formula	space group	method	result
Ba2YPtO6	Fm-3m	DFT (r2SCAN)	platinum site moment 0.34 μ_B; oxygen site moment 0.09 μ_B
Ni3InTe2	I4/mmm	DFT (r2SCAN)	tellurium site moment 0.03 μ_B